DFT results

intermetallic Hf3Pd3Zn2 in P6_3/mcm, no. 193, indium on the palladium site, 1/12 substitution
functional: r²SCAN-L
electronic density of states near the Fermi level (within about 0.4 eV): 0.577 states/eV per atom

barium tantalum ruthenium oxide Ba2TaRuO6 in Cmmm, no. 65
functional: DFT-HSE06
electronic density of states near the Fermi level (within about 0.4 eV): 0.057 states/eV per atom
spin polarisation in the vicinity of the Fermi level: -99.92 %
maximum local spin moment: 0.663 μB